Computed values

Compound; Symmetry; Case; Functional; Remark; E_vac − EF [eV]; experiment
YbCr2Si2 (100) surface; No. 139; 7.4 Å thin film; r²SCAN; doubtful; 3.86; -
TiNb; -; (110) film, about 10 Å thick, with Ta for the outermost Nb; PBEsol; -; 4.91; -
Ca3Co4Ga2 (010) surface; No. 12; 4.1 Å thin film; r²SCAN; doubtful; 2.52; -
MgPtCuIn; F-43m; (110) surface, 4.5 Å film; HSE06; -; 3.77; -
MoPAs; Cmc21; (010) surface, 11.5 Å film; r²SCAN; -; 4.84; -
Zr2Ge (10-10) surface; No. 189; 12.8 Å thin film; SOGGA; -; 3.62; -
WRh2 (010) surface; No. 62; 6.5 Å thin film; SOGGA; -; 5.04; -
CeRuAsO (100) surface; No. 129; 4.1 Å thin film; PBEsol; -; 4.30; -
Pd8GaTe2 (001) surface; No. 2; 12.7 Å thin film; EV93; doubtful: the cells may differ in a second way, such as a distortion that only some of them made, so their differences needn't come from the stated change; 4.10; -
Ni5Ga2Sb (100) surface; No. 139; 9.3 Å thin film; rMS-RPBEl; -; 4.55; -
Ni2AuCu8; -; (001)-oriented slab, ~11 Å thick, indexed on the ordered crystal's axes, outermost Cu replaced by Ag; r²SCAN; -; 4.24; -
Pd4Al (001) surface; No. 198; 6.6 Å thin film; r²SCAN; -; 4.67; -
ZrTiTe4; C2/m; sheet, 1 layer; r2SCAN+D3(BJ); doubtful; 4.93; -
SrZn2Ge2 (100) surface; No. 129; 8.7 Å thin film; r2SCAN+SOC; -; 3.79; -
TaSn3S6Se2; -; sheet; r2SCAN+SOC; doubtful; 5.46; -
Ir3Cu4Al3 (100) surface; No. 10; 11.3 Å thin film; r²SCAN; -; 4.59; -
Zr2TiAl; Fm-3m; (110) surface, 4.8 Å film; r²SCAN; -; 3.65; -
ScTiN (010) surface; No. 62; 9.4 Å thin film; r²SCAN; -; 3.02; -
La2Rh2Pd; -; (100)-oriented slab, with a thickness of about 9 Å, orientation given in the ordered crystal's own axes; PBEsol; -; 3.17; -
Cu2InSeS2 (010) surface; No. 9; 5.8 Å thin film; r²SCAN; -; 5.73; -
AlB2-type hafnium diboride (11-20) surface; -; 10.9 Å thin film; r²SCAN; -; 4.47; HfB2 (P6/mmm): work function = 3.5 eV (thermionic emission)
MgZr3Rh4 (11-20) surface; No. 166; 11.4 Å thin film; r2SCAN+D3(BJ)-ATM; -; 4.11; -
CaRh2Si2 (100) surface; No. 139; 6.1 Å thin film; HSE06; -; 4.29; -
Hf6CN2 (11-20) surface; No. 162; 5.6 Å thin film; rev-vdW-DF2; -; 3.48; -